## Cs3As2Cl9 in #164, at 300 K
r²SCAN+rVV10 results
a-axis lattice thermal conductivity of a single 100 nm grain: 0.49 W/m-K
intragranular κ_lat along the b axis (grain size 100 nm): 0.49 W/m-K
κ_L ∥ c (within one 100 nm grain): 0.44 W/m-K

## RuPSe in #14, electrons
r²SCAN+SOC results
remark: The undoped crystal's own electrons and holes change the coefficient by 10 μV/K or more up to 10¹⁹ per cm³ at 600 K and up to 10²⁰ at 900 K, and the second set's often at heavier doping and lower temperature too. Those values, of which some even have their sign reversed, hang on the gap, and on giving electrons and holes the same relaxation time. r2SCAN usually makes a gap too narrow. HSE06 gives these bands a gap of 0.81 eV
Seebeck coefficient (1e+18 cm⁻³ doping, 600 K): 66 μV/K
Seebeck coefficient (1e+19 cm⁻³ doping, 600 K): -251 μV/K
Seebeck coefficient (1e+20 cm⁻³ doping, 600 K): -263 μV/K
Seebeck coefficient (1e+21 cm⁻³ doping, 600 K): -114 μV/K